Formula	Space group	System	Method	Remark	Result
Sb2CrO2S3	I4/mmm	alternating spin-up and spin-down (110) planes	DFT (r2SCAN)	doubtful: it includes the strain energy of another functional's geometry	energy relative to the ferromagnetic start 27.88 meV per Cr atom
La2TaNbO8	C2	-	hybrid DFT (HSE06)	-	calculated band gap 5.3 eV
CaBiSe2Br	C2/m	+1.5% equibiaxial strain in (001), other strain components zero	MACE-MPA-0+D3(BJ) (machine-learned potential)	-	energy relative to the unstrained cell 3.125 meV/atom; mean in-plane stress, positive in tension 1.098 GPa
CdCrSi4O10	P4/ncc	-	SevenNet-0 (machine-learned potential)	-	volume 13 Å³ per atom
Hf6CdBi2	P-62m	-	r²SCAN+rVV10	-	formation energy -0.1 eV per atom
Ba3ZnAs2O	P4/mmm	at a pressure of 0.5 GPa	PBE0	-	calculated smallest direct gap 1.815 eV; median energy of the optical transitions 5.707 eV
K2LaSbTe3S	Pm	-	AM05	doubtful	mean electron effective mass 0.24 electron masses
OsCl2F6	R-3	-	DFT (r2SCAN)	doubtful: the average over energy may be far from the value at the Fermi level itself, and can even change the other way	density of states within about 0.2 eV of the Fermi level 0.790 states/eV per atom
Y2PtZn	P4/mmm	-	HISS	-	lowest optical phonon at the zone centre (negative if imaginary) 81.87 cm⁻¹
Ba2Ag3Se2Te2	I4/mmm	-	hybrid DFT (HSE06)	doubtful: it includes the strain energy of another functional's geometry	formation energy -0.9 eV per atom
Co5PdAl6	Cmmm	[010] axis strained uniaxially by +1.5%	PET-OMat-S (machine-learned potential)	-	energy relative to the unstrained cell 1.390 meV/atom; uniaxial stress, positive in tension 2.592 GPa
Li2PdS2	Cmc2_1	-	vdW-DF-C09	-	volume 16 Å³ per atom